First-principles data

| formula | space group | method | incompressibility [GPa] |
|---|---|---|---|
| Y4Au9Al13 | P-6m2, hexagonal | DFT (r2SCAN) | 116 |
| Ag2MgSiTe4 | I-42m | r2SCAN+rVV10 | 46 |
| BaMnV2O8 | C2/m, monoclinic | r2SCAN+U | 59 |
| Ag4SbS5 | I4/m, tetragonal | DFT (r2SCAN) | 72 |
| Sc2HfIr | Cmcm | DFT (r2SCAN) | 86 |
| Ca2PtZn6 | P-3m1, trigonal | DFT (r2SCAN) | 75 |
| Ti6GaAs2 | P-62m, hexagonal | DFT (r2SCAN) | 141 |
| Nd2Cu2Cd | Cmmm, orthorhombic | DFT (r2SCAN) | 62 |
| CuRhS2 | R-3m, rhombohedral | DFT (r2SCAN) | 110 |
| RhPd3Pt2 | P4/mmm | DFT (r2SCAN) | 212 |
| ZrCu2Ge2 | I4/mmm, tetragonal | DFT (r2SCAN) | 134 |
| C14H14CoN2O8 | P-1 | r2SCAN+rVV10 | 30 |
| YBi3Cr4O12 | Pm, monoclinic | r2SCAN+U | 194 |
| Hf3Ti3CoAs2 | P-62m, hexagonal | DFT (r2SCAN) | 151 |
| Ni6GaAs | P4/mmm, tetragonal | DFT (r2SCAN) | 208 |
| Na2LiAu3 | P63/mmc | DFT (r2SCAN) | 57 |
| AgCuHgSnTe4 | I-4 | r2SCAN+rVV10 | 48 |
| Ni8Sb | I4/mmm, tetragonal | DFT (r2SCAN) | 200 |
| Zr(HPO3)2 | P-3 | r2SCAN+rVV10 | 28 |
| YMnO4 | I41/amd, tetragonal | r2SCAN+U | 136 |
| Sc8Sb3PTe4 | R-3m | DFT (r2SCAN) | 70 |
| PdCuZn2 | P4/mmm | DFT (r2SCAN) | 146 |
| CuAs2O6 | C2/m | DFT (r2SCAN) | 156 |
| YMg4Rh5 | P4/mmm | DFT (r2SCAN) | 123 |
| VCo6Ga5 | Cmmm, orthorhombic | DFT (r2SCAN) | 185 |
| Ca5LaTe6 | C2/m, monoclinic | r2SCAN+rVV10 | 44 |
| LaPd6As4 | P-6m2, hexagonal | DFT (r2SCAN) | 133 |
| Nb3Ir4Ga | P4/mmm, tetragonal | DFT (r2SCAN) | 271 |
| ScHfV2O6 | P1, triclinic | r2SCAN+U | 190 |
| Zr4AgAu3 | P4mm | DFT (r2SCAN) | 133 |
| Ag2AuSiSe4 | I-42m | r2SCAN+rVV10 | 62 |
| Pt2As2O7 | Fd-3m, cubic | DFT (r2SCAN) | 208 |